Calculated properties

Ba2Sr2Sn3Si5 (Cm) | MACE-MPA-0 (machine-learned potential) | Hill shear modulus 22.18 GPa | polycrystalline Young's modulus (Hill) 57.12 GPa | Poisson's ratio ν_H in the Hill approximation 0.287 | longitudinal acoustic velocity (polycrystalline average) 4.002 km s⁻¹ | polycrystalline transverse sound velocity 2.186 km s⁻¹ | Debye temperature Θ_D from the average sound velocity 238.4 K
InGaAl2P4 (P-4m2) | GGA-PBE | computed min. direct gap 1.650 eV
CaBSiN (P4/nmm) | GGA-PBEsol | mean atomic volume 12.5 Å³/atom
Ag2Cu2Al3 (I4mm), (001) plane strained biaxially by +0.5% | r²SCAN | N(E) within ~0.2 eV of E_F 0.193 states/eV per atom | strain energy 0.217 meV atom⁻¹ | ⟨σ_∥⟩ (tension positive) 0.494 GPa
PbSrTa2O6 (P4/mmm), (110) plane strained biaxially by -0.75% | GGA-PBEsol | N(E) within ~0.2 eV of E_F 0.364 states/eV per atom | strain energy 1.227 meV atom⁻¹ | ⟨σ_∥⟩ (tension positive) -1.955 GPa
Sc3C2Cl (P-3m1) | AM05 (remark: doubtful) | harmonic mean of the directional hole effective masses 0.372 m_e
ZnInAlO4 (Imma), sheared by +1.12% between the [100] and [001] axes | GGA-PBE (remark: doubtful) | harmonic mean of the directional hole effective masses 1.576 m_e
ordered Hf0.5Zr0.5S2, freestanding sheet, uniaxial ε = +0.8% along the shortest lattice translation | MACE-MPA-0 (machine-learned potential) | lowest optical phonon frequency at Γ (imaginary shown as negative) 49.34 cm^-1
Y2GeSiO7 (Cm), +1.5% biaxial (010) strain at constant perpendicular cell length | GGA-PBE | conduction-band effective mass 0.48 m_e
Mg3HgSe2Te2 (Pmmm) | GGA-PBEsol (remark: doubtful) | N(E) within ~0.2 eV of E_F 0.176 states/eV per atom
CuPt-ordered InP0.5As0.5 (R3m) | MACE-MPA-0+D3(BJ) (machine-learned potential) | Hill shear modulus 23.71 GPa | polycrystalline Young's modulus (Hill) 63.41 GPa | elastic stiffness constant C11 105.3 GPa | elastic stiffness constant C12 48.94 GPa | elastic stiffness constant C13 41.01 GPa | elastic stiffness constant C33 111.5 GPa
Co3GeSnS2 (R-3m), -1.5% biaxial (0001) strain at constant perpendicular cell length | PET-OMat-S (machine-learned potential) | strain energy 5.028 meV atom⁻¹ | ⟨σ_∥⟩ (tension positive) -3.813 GPa